Simulation summary

PBEsol on HSE06 geometries run on β-Ga2O3 (C2/m), Li on Ga's site next to interstitial Li, charge 0, spin 1/2, on the Ga site with 4 O at a mean 1.84 Å, about C1 symmetry, nucleus: Li with 3 O at 1.79 to 1.95 Å, 1 Li at 2.24 Å and 1 Ga at 2.49 Å, part of the defect, 3.14 Å from the atom with the most spin (remark: a lower, rearranged state exists; the sign means little, as η is near 1) finished: quadrupole coupling constant χ(⁷Li) = 0.32 MHz